Calculated properties

When SnPb₂ClF₅ (space group No. 8) is calculated with r2SCAN, the ε∞ is 3.91.
When Bi(HF2)3 (space group Pm-3) is calculated with HSE06, the ε∞ is 2.76, the lowest zone-center optical phonon frequency is -132 cm^-1 and the highest Γ-point phonon frequency including LO–TO splitting is 1792 cm^-1.
We ran HSE06 on Ca₂CN₂F₂ (space group No. 11) and found that its ε∞ is 2.63, its lowest zone-center optical phonon frequency is 50 cm^-1 and its highest Γ-point phonon frequency including LO–TO splitting is 2211 cm^-1.
We ran r2SCAN on Ga₂Mg₃N₄ (space group No. 164) and found that its ε∞ is 5.64, its lowest zone-center optical phonon frequency is 107 cm^-1 and its highest Γ-point phonon frequency including LO–TO splitting is 774 cm^-1.
When AlCdCl₄ (space group No. 2) is calculated with r2SCAN, the ε∞ is 3.04.
We ran r2SCAN on SnGeTe2 (space group Cm) and found that its ε∞ is 39.39.
When CsNbMoO6 (space group Imma) is calculated with HSE06, the ε∞ is 5.26, the lowest zone-center optical phonon frequency is -338 cm^-1 and the highest Γ-point phonon frequency including LO–TO splitting is 935 cm^-1.
When KICl (space group I4/mmm) is calculated with r2SCAN, the ε∞ is 3.27.
When AuCuS (space group No. 67) is calculated with r2SCAN, the ε∞ is 6.94, the lowest zone-center optical phonon frequency is -33 cm^-1 and the highest Γ-point phonon frequency including LO–TO splitting is 452 cm^-1.
We ran r2SCAN on NbAgCl₆ (space group No. 148) and found that its ε∞ is 5.43.
When ZrO₂ (space group No. 62) is calculated with r2SCAN, the ε∞ is 4.69, the lowest zone-center optical phonon frequency is 101 cm^-1, the highest Γ-point phonon frequency including LO–TO splitting is 721 cm^-1 and the mean polar phonon frequency is 336 cm^-1. In experiments on ZrO2 (phase not stated), the electronic permittivity is 4.8 (from refractive index squared).
When CsTa(BO3)2 (space group R3m) is calculated with r2SCAN, the ε∞ is 2.93, the lowest zone-center optical phonon frequency is 38 cm^-1 and the highest Γ-point phonon frequency including LO–TO splitting is 1418 cm^-1.
When IrBiTe (space group No. 198) is calculated with r2SCAN, the ε∞ is 23.51, the lowest zone-center optical phonon frequency is 78 cm^-1, the highest Γ-point phonon frequency including LO–TO splitting is 192 cm^-1 and the mean polar phonon frequency is 121 cm^-1.
When LaTeCl (space group No. 62) is calculated with r2SCAN, the ε∞ is 7.40.
We ran r2SCAN on γ-CuBr and found that its ε∞ is 5.12. In the lab, CuBr (F-43m) shows an electronic permittivity of 4.4.
We ran r2SCAN on NbGa₃Ba₃Si₂O₁₄ (space group No. 150) and found that its ε∞ is 3.38, its lowest zone-center optical phonon frequency is 82 cm^-1, its highest Γ-point phonon frequency including LO–TO splitting is 1028 cm^-1 and its mean polar phonon frequency is 148 cm^-1.
When AlNa₃F₆ (space group No. 146) is calculated with r2SCAN, the ε∞ is 1.82, the lowest zone-center optical phonon frequency is 101 cm^-1, the highest Γ-point phonon frequency including LO–TO splitting is 674 cm^-1 and the mean polar phonon frequency is 151 cm^-1.
We ran r2SCAN on GaBe₂CuS₄ (space group No. 121) and found that its ε∞ is 5.99, its lowest zone-center optical phonon frequency is 126 cm^-1, its highest Γ-point phonon frequency including LO–TO splitting is 609 cm^-1 and its mean polar phonon frequency is 313 cm^-1.
When Pb₂SrF₆ (space group No. 71) is calculated with HSE06, the ε∞ is 2.70, the minimum optical vibrational frequency is 46 cm^-1 and the frequency of the highest phonon mode is 347 cm^-1.
We ran r2SCAN on TaRbO₃ (space group No. 38) and found that its ε∞ is 4.78, its lowest zone-center optical phonon frequency is 8 cm^-1, its highest Γ-point phonon frequency including LO–TO splitting is 749 cm^-1 and its mean polar phonon frequency is 8 cm^-1.
When YPTe (space group No. 62) is calculated with r2SCAN, the ε∞ is 14.74, the lowest zone-center optical phonon frequency is 33 cm^-1 and the highest Γ-point phonon frequency including LO–TO splitting is 398 cm^-1.
We ran r2SCAN on TiCa₂BaO₅ (space group No. 71) and found that its ε∞ is 4.36, its lowest zone-center optical phonon frequency is 86 cm^-1, its highest Γ-point phonon frequency including LO–TO splitting is 734 cm^-1 and its mean polar phonon frequency is 135 cm^-1.
We ran r2SCAN on SrS4O13 (space group C2/c) and found that its ε∞ is 2.35.
We ran r2SCAN on NbNa₃O₄ (space group No. 160) and found that its ε∞ is 2.97, its minimum optical vibrational frequency is -70 cm^-1 and its highest Γ-point phonon frequency including LO–TO splitting is 800 cm^-1.
We ran HSE06 on PbCaLi₂F₆ (space group No. 225) and found that its ε∞ is 2.79, its lowest zone-center optical phonon frequency is -169 cm^-1 and its highest Γ-point phonon frequency including LO–TO splitting is 572 cm^-1.
We ran r2SCAN on Ba4Ti3GeO12 (space group R3m) and found that its ε∞ is 5.31, its lowest zone-center optical phonon frequency is 80 cm^-1, its highest Γ-point phonon frequency including LO–TO splitting is 747 cm^-1 and its mean polar phonon frequency is 114 cm^-1.
We ran r2SCAN on PtLaSb (space group No. 216) and found that its ε∞ is 20.25, its lowest zone-center optical phonon frequency is 79 cm^-1 and its highest Γ-point phonon frequency including LO–TO splitting is 154 cm^-1.
When Na2Sm3O(BO3)3 (space group Cm) is calculated with r2SCAN, the ε∞ is 3.11, the lowest zone-center optical phonon frequency is -56 cm^-1 and the highest Γ-point phonon frequency including LO–TO splitting is 1447 cm^-1.
We ran r2SCAN on defect chalcopyrite In₂CdTe₄ (space group No. 82) and found that its ε∞ is 8.46.
When CuNa₂As (space group No. 63) is calculated with r2SCAN, the ε∞ is 9.44.
When MoO₂Br₂ (space group No. 9) is calculated with r2SCAN, the ε∞ is 5.13.
When AlLiSiS₄ (space group No. 82) is calculated with r2SCAN, the ε∞ is 4.23, the lowest zone-center optical phonon frequency is 119 cm^-1 and the highest Γ-point phonon frequency including LO–TO splitting is 579 cm^-1.